## graphene-supported W_2 cluster, minimum-energy configuration found, non-reacted with the surface
r2SCAN+rVV10 results
remark: this method missed its lab check
cluster binding energy per atom vs. separated adatoms on the surface (positive = bound): 1.88 eV
adatom detachment energy (one atom, final state an isolated adatom): 3.77 eV
ΔE per atom relative to bulk metal: 5.88 eV
cohesive energy per atom of the adsorbed cluster, including its bonding to the surface, vs. free atoms (positive = bound): 2.47 eV

## rutile germanium oxide (P4<sub>2</sub>/mnm), H<sub>i</sub>–V<sub>O</sub> complex, charge +1, C2v symmetry, local vibrational mode: the 2nd highest of 3
DFT-r2SCAN results
remark: the H fills the vacancy
harm. freq.: 994 cm^-1